First-principles data

| Crystal | Space group | System | Theory | Result | measured |
|---|---|---|---|---|---|
| scheelite-type SrMoO4 | I41/a | - | r²SCAN+U | density 4.69 g/cm3; decomposition energy (negative if stable) -251 meV atom⁻¹ | density 4.662 g/cm³ (298 K) |
| calcium lead tin telluride (Ca2PbSnTe4) | P4/mmm | - | r2SCAN | volume per atom 33.2 Å³/atom | - |
| Na2O2 | Immm | - | r2SCAN | density 2.51 g/cm3; decomposition energy (negative if stable) 10 meV atom⁻¹; cohesive energy of the solid 3.15 eV atom⁻¹ | Na2O2 (hexagonal, P-62m): density 2.6 g/cm³ |
| K8Sb2Se | P3m1 | - | HSE06 | theoretical direct band gap 0.90 eV | - |
| bismuth diselenide | C2/m | - | a photovoltaic cell's simulation (drift-diffusion, with HSE06's gap and AMSET on r²SCAN's bands) | monochromatic cell efficiency η at 638 nm 16.6 %; FF (laser, λ = 638 nm) 71 %; short-circuit responsivity under a 638 nm laser 513 mA/W; open-circuit voltage under 638 nm laser illumination 0.46 V | - |
| C4O2S4 | P21/c | - | HSE06 | theoretical band-gap energy 3.43 eV | - |
| magnesium aluminum selenide (Mg3Al2Se6) | R-3m | - | r2SCAN | density 3.92 g/cm3; decomposition energy (negative if stable) 22 meV atom⁻¹; cohesive energy of the solid 3.76 eV atom⁻¹ | - |
| niobium beryllium carbide (Nb4BeC2) | Cmcm | (001) surface plane | r2SCAN | E_surf 2.81 J/m² | - |
| L10 MnIr | P4/mmm | - | r²SCAN with spin-orbit coupling in second variation | r2SCAN m_orb at the site with the largest local moment 0.067 μB | - |
| Sb4SiS8 | F-43m | - | HSE06, with r²SCAN's spin-orbit correction | theoretical absorber band gap in the cell 1.53 eV | - |
| potassium iridium sulfide (KIrS2) | R-3m | (10-14) surface plane | r2SCAN | E_surf 0.58 J/m² | - |
| La2Ge2Si | C2/m | - | r2SCAN | density 6.06 g/cm3; decomposition energy (negative if stable) 38 meV atom⁻¹; cohesive energy of the solid 4.87 eV atom⁻¹; DOS at EF 0.45 per eV per atom | - |
| YNiP2 | Pnma | - | r2SCAN | site magnetic moment (max.) 0.07 μB; net magnetization 0.02 T; absolute spin polarisation at the Fermi level 4 % | - |
| calcium vanadium oxide (CaV5O7) | Cmcm | - | HSE06 | site magnetic moment (max.) 2.13 μB; net magnetization 0.09 T; lowest energy among non-FM spin configurations, referenced to FM -204 meV per magnetic atom | - |
| scandium gallium telluride (Sc4GaTe3) | P2/c | - | r2SCAN | density 5.32 g/cm3; decomposition energy (negative if stable) 29 meV atom⁻¹; cohesive energy of the solid 4.39 eV atom⁻¹; DOS at EF 0.37 per eV per atom | - |
| aluminum tin oxide (Al2SnO5) | Cmcm | - | DD-RSH-CAM with spin-orbit coupling | theoretical energy by which the lowest direct gap exceeds the band gap with the DD-RSH-CAM functional 0.20 eV | - |